Calculated properties

r²SCAN+rVV10 gives an orthorhombic (Pca2_1) Hf0.5Zr0.5O2(111) ferroelectric capacitor with Ru(0001) electrodes at zero bias (6 cation planes thick, ordered alloy, hcp Ru strained to fit the film, abrupt single-domain model, polarization counted from cubic fluorite, at the interface that the polarization points toward) (remark: not checked against measurements) a vertical distance between the outermost film cations and the electrode's surface plane of 2.80 Å, an out-of-plane buckling of the electrode's atomic layer adjacent to the film of 0.16 Å, a total Bader charge in the interface-side half of the electrode slab of -0.75 e/nm², a Bader atomic charge averaged over the film's outermost O atoms of -1.27 e and a maximum height of the film's O atoms above its outermost cation plane of 0.79 Å.
r²SCAN+rVV10 predicts that a short-circuited thin-film capacitor of (001)-oriented P4mm BaTiO3 contacted by the RuO2 planes of two SrRuO3(001) electrodes (25 cation planes thick, ending in BaO, cubic perovskite SrRuO3 strained to fit the film, abrupt single-domain model, at the interface that the polarization points toward) (remark: not checked against measurements) has a vertical distance between the outermost film cations and the electrode's surface plane of 1.96 Å, an out-of-plane buckling of the electrode's atomic layer adjacent to the film of 0.02 Å, a total Bader charge in the interface-side half of the electrode slab of -1.91 e/nm², a Bader atomic charge averaged over the film's outermost O atoms of -1.19 e and a maximum height of the film's O atoms above its outermost cation plane of -0.12 Å.